Calculated properties

## octafluoronaphthalene (C10F8), at p = 0.5 GPa
HSE06+D3 results
computed band gap E_g: 4.05 eV

## NbMnGa in I4mm
r2SCAN results
remark: doubtful: it relaxed to a cell whose proportions differ from the given one's by over 8%
computed band gap E_g: 0.00 eV